Computed values

rev-vdW-DF2 run on HfTiRuPtSb2 (Cc), +2.4% uniaxial strain along [010] finished: calculated bandgap = 0.9 eV
DD-r²SCANH run on alpha-NaN3 finished: calculated bandgap = 7.8 eV
LDA run on TaNb2Co6Cu3 (#71) finished: calculated bandgap = 0.0 eV
LAK run on Cd4Zn2SeS3Te2 (C2), -4.5% biaxial strain in the (001) plane, other dimensions held finished: calculated bandgap = 1.7 eV
HSE06 run on InB5P6 (#146) finished: calculated bandgap = 1.7 eV
optB88-vdW run on Pt2NiGa (#123), +6.75% shear deformation between [001] and [100] finished: calculated bandgap = 0.0 eV
QSGW run on seifertite (SiO2) (#60) finished: calculated bandgap = 9.9 eV; vs experiment: SiO2 (phase not stated): band gap = 9.0 eV (300 K)
SCAN run on Al3PAs2 (#156), +1.6% equibiaxial strain in (0001) finished: calculated bandgap = 1.7 eV
PBEsol run on Y2Hf2GeSi (#99) finished: calculated bandgap = 0.0 eV
HSE06 run on Cs2Cd2SnTe4 (#12) finished: calculated bandgap = 1.5 eV
PBEsol+D3(BJ) run on zinc blende BN, -0.5% [111] uniaxial strain finished: calculated bandgap = 4.3 eV; vs experiment: unstrained BN (cubic, F-43m): band gap = 6.4 eV
OFR2 run on Ba2SnBiO6 (#225) finished: calculated bandgap = 0.0 eV
HSE06 run on Sc2In2Ga3N7 (#160), with the lattice vectors of Sc2In2Al3N7 finished: calculated bandgap = 2.0 eV
r2SCAN run on Sr4Te3 (#166), P = 1 GPa finished: calculated bandgap = 0.0 eV
HSE06 run on TiMoSiC3 (#156) finished: calculated bandgap = 0.0 eV
r2SCAN run on A15 Mo3Sn (Pm-3n), -2% biaxial strain in the (001) plane finished: calculated bandgap = 0.0 eV
HSE06+D3 run on SiH3I (#31), P = 4.5 GPa finished: calculated bandgap = 3.4 eV
HSE12 run on GeO2 (#61), with the lattice vectors of TiO2 finished: calculated bandgap = 3.4 eV; vs experiment: unstrained GeO2 (rutile, P42/mnm): band gap = 4.6 eV
HSE06 run on In4NP3 (#160), +3% equibiaxial strain in (0001) finished: calculated bandgap = 0.0 eV
rVV10 run on Sc2H2ClBr3 (P3m1) finished: calculated bandgap = 2.5 eV
MGGAC run on zinc blende GaN (#216), +3% shear deformation between [110] and [001] finished: calculated bandgap = 2.3 eV; vs experiment: unstrained GaN (zincblende, F-43m): band gap = 3.3 eV (0 K)
HSE06 run on In2Ga2Al2Sb5As (#1) finished: calculated bandgap = 0.9 eV
PBEsol run on Sr3SiO5 (#215) finished: calculated bandgap = 2.9 eV
DD-PBE0 run on RbGeSbBr6 (#149), +2% [0001] uniaxial strain finished: calculated bandgap = 4.2 eV